First-principles data

## RuNbLaKO6 [F-43m], under uniaxial strain of -1.5% in the [111] direction
GGA-PBEsol results
cell volume per atom: 12.2 Å³/atom

## ordered MgGe0.5Si0.5N2 [Pc], applied [100]–[010] shear of +4.5%
HSEsol results
theoretical VBM–CBM gap: 4.84 eV

## TiSi3O8 [C2/m], in the GeSi3O8 lattice
GGA-PBE results
remark: doubtful
electron effective mass: 2.31 mₑ

## MoZrTi2Si4 [Pm], under uniaxial strain of -3% in the [001] direction, other dimensions fixed
GGA-PBE results
density of states N(E) averaged over approximately EF ± 0.2 eV: 0.556 states/eV per atom
energy relative to the unstrained structure: 10.68 meV atom⁻¹
uniaxial stress (+ tensile, − compressive): -7.394 GPa